First-principles data

- B1 MgSe, +3.6% uniaxial strain along [001], other dimensions held: HSE06+BSE refractive index at 589 nm with excitons 2.820 [experiment: unstrained MgSe (rock salt, Fm-3m): refractive index = 2.44 (at 589 nm)]
- HfGeO4 (space group Cmmm), at 10 GPa: HSE06+BSE refractive index at 589 nm with excitons 2.065
- Ca$_3$MgO$_4$ (space group Cmmm): HSE06+BSE refractive index at 589 nm with excitons 2.011
- rhombohedral perovskite LaAlO$_3$, -1.5% biaxial strain in the (0001) plane: HSE06+BSE refractive index at 589 nm with excitons 2.158 [experiment: unstrained LaAlO3 (R-3c): refractive index = 2 (single crystal, at 611 nm)]
- Ba3Hf2ZrO9 (space group Cmmm): HSE06+BSE refractive index at 589 nm with excitons 2.190
- ordered Ga$_{0.5}$Al$_{0.5}$P (space group R3m), at 6 GPa: HSE06+BSE refractive index at 589 nm with excitons 3.292
- AlGa2N3 (space group Imm2): HSE06+BSE refractive index at 589 nm with excitons 2.304
- c-BN: HSE06+BSE refractive index at 589 nm with excitons 2.106 [experiment: refractive index = 2.117 (cubic (zincblende), at 589 nm, 300 K)]